Simulation summary

compound & symmetry & case & method & result \\
\hline
SrPtTeO₆ & P312 & -4.5% biaxial strain in the (0001) plane & r2SCAN & cell volume per atom 13.6 Å³ per atom \\
TaWSe₂Te₂ & P3m1 & - & rVV10 & min. optical phonon freq. at Γ (imag. as negative) 19.13 cm-1 \\